Computed values

Compound, Symmetry, System, Functional, Remark, Result
orthorhombic Pr2SeS2, Pnma, -, HSE, 4f levels left out, calculated energy band gap 1.18 eV
triclinic K2ZnSb(SH)S3, P-1, -, DD-r²SCANH with spin-orbit coupling, -, excess of the smallest direct bandgap over the fundamental bandgap at the DD-r2SCANH level 0.11 eV
monoclinic ScZrAl19B42, Pm, (010) surface plane, r²SCAN, -, surface formation energy 1.54 J m-2
orthorhombic ZnCr2O5, Cmcm, -, HSE, -, formation enthalpy -1.76 eV per atom
monoclinic Cu19O10, P2/m, (010) surface plane, r²SCAN+U+rVV10, -, surface formation energy 0.83 J m-2
hexagonal Ta3TcS6, P6_322, (0001) surface plane, r²SCAN, -, surface formation energy 1.14 J m-2
tetragonal HgZn15Ga2Al2S16Cl12, P-4, -, r²SCAN+rVV10, -, bulk elastic modulus 32 GPa
monoclinic LaSc8Ge2S8, P2/m, -, r²SCAN, -, calculated energy band gap 0.00 eV